Calculated properties

## C49-titanium disilicide, (001) facet, 12.5 Å slab
PW91 results
mean density of states in a window of roughly ±0.2 eV centred on EF: 0.294 states/eV per atom

## CrNi3 (space group P-6m2)
GGA-PBEsol results
mean density of states in a window of roughly ±0.2 eV centred on EF: 1.496 states/eV per atom
mean Fermi speed: 2.242 10⁵ m/s
degree of spin polarisation around EF: -13.75 %
maximum spin magnetic moment on a single atom: 0.293 Bohr magnetons

## CaGa2 (space group P6_3/mmc), (10-10) facet, 15.3 Å slab
r²SCAN results
mean density of states in a window of roughly ±0.2 eV centred on EF: 0.440 states/eV per atom

## Li2AgPb, (110)-cut slab, thickness t ≈ 9 Å
GGA-PBE results
mean density of states in a window of roughly ±0.2 eV centred on EF: 0.385 states/eV per atom

## LiFeP (space group P4/nmm), (100) facet, 7.4 Å slab
GGA-PBEsol results
remark: doubtful
mean density of states in a window of roughly ±0.2 eV centred on EF: 0.830 states/eV per atom

## WTe2 (space group Pmn21), sheet, 2 layers
GGA-PBEsol results
mean density of states in a window of roughly ±0.2 eV centred on EF: 0.195 states/eV per atom

## ZrTiCu2 (space group P4/mmm)
GGA-PBE results
mean density of states in a window of roughly ±0.2 eV centred on EF: 1.214 states/eV per atom
mean Fermi speed: 2.316 10⁵ m/s
degree of spin polarisation around EF: 5.35 %
maximum spin magnetic moment on a single atom: 0.365 Bohr magnetons

## T′-lanthanum cuprate (space group I4/mmm), (100) facet, 4.0 Å slab
GGA-PBEsol results
mean density of states in a window of roughly ±0.2 eV centred on EF: 0.211 states/eV per atom

## SrCu4As2 (space group R-3m), (10-10) facet, 3.6 Å slab
DFT-LDA results
mean density of states in a window of roughly ±0.2 eV centred on EF: 0.285 states/eV per atom

## dihafnium sulfide (space group P6_3/mmc), (10-10) facet, 5.9 Å slab
GGA-PBE results
mean density of states in a window of roughly ±0.2 eV centred on EF: 1.228 states/eV per atom

## SbVSe4 (space group P2/m), two-dimensional (2D) nanosheet, 2-layer stack
DFT-LDA results
remark: doubtful: the cells may differ in a second way, such as a distortion that only some of them made, so their differences needn't come from the stated change
mean density of states in a window of roughly ±0.2 eV centred on EF: 0.388 states/eV per atom
maximum spin magnetic moment on a single atom: 0.000 Bohr magnetons

## MgPb (space group Pmma)
DFT-LDA results
remark: doubtful: the k-mesh, or the interpolation on it, may be too coarse
mean density of states in a window of roughly ±0.2 eV centred on EF: 0.382 states/eV per atom

## HfCd, (110)-cut slab, approximately 9 Å thick, {100} in cubic notation, with gallium replacing the outermost cadmium
GGA-PBEsol results
mean density of states in a window of roughly ±0.2 eV centred on EF: 0.880 states/eV per atom

## CsK (space group P4/mmm)
WC results
mean density of states in a window of roughly ±0.2 eV centred on EF: 0.946 states/eV per atom
mean Fermi speed: 4.910 10⁵ m/s

## h-TiAl2, (010) facet, 6.0 Å slab
DFT-LDA results
mean density of states in a window of roughly ±0.2 eV centred on EF: 0.420 states/eV per atom

## B1 lanthanum monosulfide, (001) facet, 8.7 Å slab
GGA-PBEsol results
mean density of states in a window of roughly ±0.2 eV centred on EF: 0.418 states/eV per atom